compound	symmetry	case	functional	remark	result
ZrNbRe₂	P4/mmm, no. 123	-	DFT (PBEsol)	without LO-TO splitting	highest phonon wavenumber at q = 0 (without LO–TO splitting) 282 cm^-1
Cu₃VSe₃Te	R3m, no. 160	-	vdW-DF-C09	-	electron effective mass m* 1.44 m0
Al₄BAs₃Sb₂	R3m, no. 160	-	DFT (PBEsol)	-	bulk elastic modulus 66 GPa
Cu2ScInS3Te	P1	-	HSE06 hybrid DFT	-	calculated energy band gap 2.0 eV
CaSn₂Sb	P4/mmm, no. 123	biaxial ε_∥ = -1.5%, (001) plane	r2SCAN meta-GGA	-	a 4.571 Å; c-axis lattice parameter 5.102 Å; density 6.219 g/cm3; mean nearest-neighbor separation 3.232 Å; shortest Ca–neighbor distance in the first coordination shell 3.232 Å; d_max from Ca to its first coordination shell 3.425 Å
Al4SeS5	Cm	-	PBEsol+D3	doubtful	m_h* (harmonic average over directions) 0.540 m0
ordered CsBa₀.₇₅Sr₀.₂₅As₀.₅Sb₀.₅	Fmm2, no. 42	-	PET-OMAD-S+D3(BJ) (machine-learned potential)	-	formation enthalpy -0.8 eV atom⁻¹
Rb₅H₄Cl	Immm, no. 71	-	r2SCAN meta-GGA	-	a 4.331 Å; b lattice parameter 6.264 Å; c-axis lattice parameter 21.77 Å; density 2.625 g/cm3; mean nearest-neighbor separation 3.015 Å
VNIF₃	P1̄, no. 2	-	HSE06+D3(BJ)	-	formation enthalpy -1.8 eV atom⁻¹
ordered Hf₂.₅Zr₀.₅Rh₂Cu	I4/mmm, no. 139	-	r2SCAN+rVV10	-	electronic density of states near the Fermi level (within about 0.4 eV) 0.724 states/eV per atom; formation energy referenced to the P4/mmm phases of Hf₃Rh₂Cu and Zr₃Rh₂Cu 6.981 meV/atom
Ge3C5	P1	-	HISS+SOC	doubtful	calculated energy band gap 1.0 eV
Na₃VS₂Se₂	Fmm2, no. 42	-	PET-OMAD-S (machine-learned potential)	without LO-TO splitting	highest phonon wavenumber at q = 0 (without LO–TO splitting) 471 cm^-1
MnCrB₂	Amm2, no. 38	-	r2SCAN meta-GGA	-	magnetization M 0.7 Bohr magnetons per atom
LiFe₂IO₆	R3, no. 146	-	HSE06 hybrid DFT	-	lowest optical phonon frequency at Γ (imaginary shown as negative) 50.24 cm^-1
Fr2MnI4Cl2	I4/mmm	-	DFT (PBEsol)	-	bulk elastic modulus 12 GPa
Si3C2	Cm	-	MGGAC	-	electronic density of states near the Fermi level (within about 0.2 eV) 0.127 states/eV per atom